Pd1 Rh6 Ru1 (P4/mmm); DFT-r2SCAN; color coordinate L*: 92; CIE 1976 a* coordinate: 0.00; CIELAB b*: 3; C* (CIELAB color): 3
O1 Tl2 (R-3m); GW (G0W0 from r2SCAN); computed smallest direct gap: 1.19 eV; Z_VBM: 0.71; renormalisation factor Z at the conduction-band minimum: 0.79; computed SOC-corrected band gap: 0.97 eV; computed minimum direct band gap with spin-orbit coupling: 1.08 eV